crystal, system, functional, remark, "infrared intensity (per cell, field normal to the surface) [km/mol]"
"Si(100)-(2×1), with one H on each dimer atom", "band of the bend of SiH bonded to Ru and three Si (the higher in wavenumber of 2 such; one mode per cell) at the reacting site after the step Si-H* + RuCp2 → Si-Ru(C5H5)* + CpH, 1.2 nm² cell", r2SCAN+rVV10, "not checked against measurements; this method's intensities are noisy on Si and Ge, and weak ones by twofold or more; the product may have lower forms", 15
OH-terminated amorphous SiO2 (4.1 OH nm⁻²), "band of the antisymmetric deformation of CH3 bonded to Si (4 modes per cell) at the reacting site before the step O-H* + O-SiMe2(NMe2)* → (O)2SiMe2* + HNMe2 (earlier: SiMe2(NMe2)2 binds at O-H and loses NMe2 as HNMe2), simulation cell of 1.5 nm²", rev-vdW-DF2, "not checked against measurements; one small patch, and a learned potential made the glass", 9.0